orthorhombic tungsten monoboride(130) surface
functional: DFT (r2SCAN)
γ_surf: 2.55 J m-2

Rb6Si10O23 (Amm2), (011) surface
functional: DFT (r2SCAN)
remark: may be polar
γ_surf: 1.24 J m-2

Li7NbO6(001) surface (No. 1)
functional: DFT (r2SCAN)
remark: may be polar
γ_surf: 0.78 J m-2

YNi5(20-21) surface (No. 191)
functional: DFT (r2SCAN)
γ_surf: 2.11 J m-2